Within r²SCAN, a Zn atom (bonded to 4 O; 3.47 Å from the defect) at an O vacancy (charge +2; the missing O was bonded to 1 Ga and 3 Zn; nearest metals Zn at 2.1 Å, Zn at 2.2 Å, Zn at 2.3 Å, Ga at 2.4 Å and Zn at 3.5 Å) in amorphous GaZnO_x (Ga/Zn = 1/5) (remark: such values missed their lab check; a learned potential made the glass; includes a lasting rearrangement of the glass) is found to have a quadrupole coupling C_Q of ⁶⁷Zn of 22.1 MHz and a field-gradient asymmetry η of 0.20.
Within PBE0-D3(BJ)/SMD//B3LYP-D4, the etch reaction of Ge(GeH3)(OH)2-GeH3 with N(CH3)4⁺/OH⁻ (germanium cluster model, Ge-Ge bond breaking, aqueous) (3 extra explicit H2O, [preassociated etchant] = 1 M, associative mechanism) (remark: this method missed its lab check) is found to have a Gibbs energy of the reactant complex relative to the separated reactants (25 °C) of -0.5 kJ/mol, a Gibbs energy of the first transition state relative to the separated reactants (Ge-O forms, 25 °C) of 33.7 kJ/mol, a Gibbs energy of the first intermediate relative to the separated reactants (adduct, 25 °C) of 21.8 kJ/mol, a Gibbs energy of the second transition state relative to the separated reactants (Ge-Ge breaks, 25 °C) of 53.6 kJ/mol, a Gibbs energy of the second intermediate relative to the separated reactants (with the bond broken and a new group on the center, 25 °C) of 38.7 kJ/mol and a Gibbs energy of the third transition state relative to the separated reactants (H transfer, 25 °C) of 60.9 kJ/mol.
The reaction NH2* + H* → NH3(g) (recombinative desorption) at an adatom and the nearest rest atom (N-H and In-NH2) on InN(0001)-2x2 (N adatoms, otherwise H-covered) (1.30 nm² slab cell) was studied in r²SCAN+rVV10 (remark: not checked against measurements; a structure isn't fully relaxed), where its reaction energy (to the separated products) equals 2.80 eV and its desorption energy of the gaseous product equals 1.17 eV.
MoO2I* → MoOI* + O* on Mo(321) was studied in harmonic transition-state theory on rev-vdW-DF2 (remark: this method missed its lab check on barriers), where its log10 of the forward rate constant in s⁻¹ (200 °C) equals 11.4, its log10 of the forward rate constant in s⁻¹ (300 °C) equals 11.7, its log10 of the forward rate constant in s⁻¹ (400 °C) equals 11.9 and its log10 of the backward rate constant in s⁻¹ (300 °C, per site at unit coverages) equals 4.6.
An inhibitor layer of trimethoxy(propyl)silane (bound by Si(nPr)(OMe)3 + H* → SiC5H13O2* + CH4O) on hydroxylated m-ZrO2(-111) with 4.5 bridging OH/nm² (inhibitor coverage 0.8 nm⁻² (molecules), 1.33 nm² cell) was studied in r²SCAN+rVV10 (remark: sensitive to the site), where its highest occupied level of the slab (relative to vacuum) equals -6.15 eV and its lowest unoccupied level of the slab (relative to vacuum) equals -1.96 eV.
the gas-phase reaction WCl5 + SiH(OSiH3)3 → W(Si(OSiH3)3)Cl4 + HCl (second reactant: a molecular model of a hydride; surface modeled: silica) was studied in ωB97X-D3(BJ) (remark: the new group bends back onto the metal, which a surface may not allow), where its W-Si distance (new bond in the first product) equals 2.46 Å, its W-Si Mayer bond order (new bond in the first product) equals 0.91 and its Hirshfeld charge on the W in the first product equals 0.39 e.
The reaction O-H* + BBr3 → O-BBr2* + HBr (first ligand exchange) on α-cristobalite SiO2(101) with 4.9 single Si-OH groups per nm² (1.63 nm² slab cell) was studied in r²SCAN+rVV10 (remark: this method missed its lab check on barriers), where its activation barrier (from the adsorbed state) equals 0.32 eV, its transition-state energy (relative to the separated reactants) equals -0.49 eV, its reverse barrier (from the adsorbed products) equals 0.65 eV and its overall barrier (largest rise from any state to a later one, desorption included) equals 0.42 eV.
Within DD-r²SCAN, Ag on the Ga site in IGZO (InGaZnO4) (space group P2/m, #10) (cation-ordered structure, total magnetic moment 0 μB for q = 0 and 1 μB for q = -1) is found to have a transition level above valence band (0/-1) of 1.89 eV and a transition level below conduction band (0/-1) of 2.19 eV.